{"compound": "Rb3LiPu2S6", "space_group": "C2/m", "method": "r2SCAN+rVV10", "300 K effective density of valence-band states NV [cm⁻³]": 6e+19, "energy separation to the next valence band of the same spin [eV]": 0.02, "magnitude of the VBM offset between spin channels [eV]": 0.78}
{"compound": "monoclinic K2U2VSe6", "space_group": "C2/m", "method": "r2SCAN+rVV10", "300 K effective density of valence-band states NV [cm⁻³]": 1.6e+20, "energy separation to the next valence band of the same spin [eV]": 0.16, "magnitude of the VBM offset between spin channels [eV]": 1.51}
{"compound": "monoclinic KGaPu2Cl8", "space_group": "P2/m", "method": "r2SCAN+rVV10", "300 K effective density of valence-band states NV [cm⁻³]": 2.6e+20, "energy separation to the next valence band of the same spin [eV]": 0.01, "magnitude of the VBM offset between spin channels [eV]": 0.78}
{"compound": "CeHICl", "space_group": "P-3m1", "method": "r2SCAN+rVV10", "300 K effective density of valence-band states NV [cm⁻³]": 1.1e+20, "energy separation to the next valence band of the same spin [eV]": 0.08, "magnitude of the VBM offset between spin channels [eV]": 1.78}
{"compound": "monoclinic C20H12CuN2O4", "space_group": "C2/c", "method": "r2SCAN+rVV10", "300 K effective density of valence-band states NV [cm⁻³]": 9.1e+20, "energy separation to the next valence band of the same spin [eV]": 0.00, "magnitude of the VBM offset between spin channels [eV]": 0.55}
{"compound": "tetragonal LuPuO4", "space_group": "P4/mmm", "method": "r2SCAN meta-GGA", "300 K effective density of valence-band states NV [cm⁻³]": 1.8e+19, "energy separation to the next valence band of the same spin [eV]": 0.21, "magnitude of the VBM offset between spin channels [eV]": 0.05}
{"compound": "Fr2NiI5", "space_group": "I4mm", "method": "r2SCAN+U+rVV10", "300 K effective density of valence-band states NV [cm⁻³]": 6.5e+19, "energy separation to the next valence band of the same spin [eV]": 0.01, "magnitude of the VBM offset between spin channels [eV]": 0.03}
{"compound": "NiPd(NH3)4(C2O4)2·4H2O", "space_group": "I222", "method": "r2SCAN+U+rVV10", "300 K effective density of valence-band states NV [cm⁻³]": 7.7e+20, "energy separation to the next valence band of the same spin [eV]": 0.00, "magnitude of the VBM offset between spin channels [eV]": 0.02}